First-principles data

DFT-r2SCAN predicts that an O atom (bonded to 3 Ga; 2.93 Å from the defect) at interstitial H (charge +1; as a hydroxyl; nearest metals Ga at 2.4 Å, In at 2.6 Å, In at 2.7 Å, In at 2.9 Å and In at 3.0 Å) in amorphous oxide with a metal composition of In:Ga:Zn = 1:2:1 (remark: such values missed their lab check; a learned potential made the glass) has a ¹⁷O quadrupole coupling constant (C_Q) of 5.52 MHz and a η (EFG) of 0.78.

RPBE + Boltzmann transport with electron-phonon scattering predicts that hexagonal close-packed rhenium (remark: the same calculation in r2SCAN missed its lab check on Hall coefficients for a constant mean free path; the lattice has imaginary phonons at 295 K in one or more functionals) has an ordinary low-field Hall coefficient RH for B ∥ a at 295 K (negative for electrons) of 2.04 ×10⁻¹⁰ m³/C, a 295 K low-field ordinary Hall coefficient (B along c, electrons negative, holes positive) of 2.52 ×10⁻¹⁰ m³/C, a direction-averaged ordinary low-field Hall coefficient RH at 295 K (negative for electrons) of 2.20 ×10⁻¹⁰ m³/C and a 295 K Hall mobility calculated from directional means (phonon scattering only) of 15 cm2/V·s.

harmonic transition-state theory on optB88-vdW//rev-vdW-DF2 predicts that CH₃CH(CH₃)NH₂* → CH₃CH(CH₃)NH* + H* on the Si-terminated CoSi₂(111) surface (remark: the same calculation in rev-vdW-DF2 missed its lab check on barriers) has a log10(kf/s⁻¹) at 200 °C of 5.1, a log10(kf/s⁻¹) at 300 °C of 6.5, a log10(kf/s⁻¹) at 400 °C of 7.5, a log10 of the reverse rate constant in s⁻¹ at 300 °C, per site at unit coverages of 3.7 and a log10 of the reactive uptake coefficient per gas-surface collision at T = 300 °C of -0.4.

r2SCAN+rVV10//rev-vdW-DF2 gives the reaction Al(Cp)* → Al* + (Cp)* on Al-terminated θ-CuAl2(001) (remark: this method puts whole depositions too far uphill) a reaction energy relative to isolated adsorbed species, without coadsorbate interactions of -0.28 eV.

rev-vdW-DF2 gives SiHF₂* dissociation to SiHF* and F* on NiSi(010) with mixed Ni/Si termination (indexed with b < a < c) a dTS(Si-F), breaking bond of 2.01 Å, an abs(ν_imag) at the TS, rigid slab of 108 cm⁻¹, a net Bader charge of the adsorbate at the transition state of -0.60 e and a zero-point energy contribution to the forward activation barrier of -0.04 eV.

optB88-vdW//rev-vdW-DF2 predicts that C/Al₃Ti(110) adlayer system with atomic C on the Al termination (slab area 1.4 × 10⁻¹⁴ cm² per cell) (remark: not checked against measurements) has a ΔEf per adsorbate at 0.7 nm^-2 vs. CH₄(g) and H₂(g), mean of 2.05 eV.

HSE06 on r2SCAN+rVV10 geometries gives As-doped 2H-MoS₂ (P63/mmc) with 2.08% of S sites substituted (7.7×10²⁰ cm⁻³) (periodically doped bulk layered solid, neutral dopants, cell held at the pristine r2SCAN+rVV10 size and shape, no spin-orbit interaction) (remark: not checked against measurements) an energy of the conduction valley at K relative to the band edge (undoped host) of 0.001 eV and a change on doping in the energy of the conduction valley at K relative to the band edge of 0.025 eV.

r2SCAN+rVV10 predicts that the band of the skeletal bend at OH bonded to two Sr and Ti (mixed with the skeletal bend at OH bonded to two Sr; 3 modes per cell) on hydroxylated tetragonal SrTiO3(001), SrO-ended, with 3.3 OH that bridge two Sr and 3.3 lattice OH per nm² (computational cell 1.2 nm² in area) (remark: not checked against measurements; the real surface's full reconstruction is left out; less sure, as it couples to atoms that were held) has an out-of-plane IR intensity per cell of 1.1 km/mol.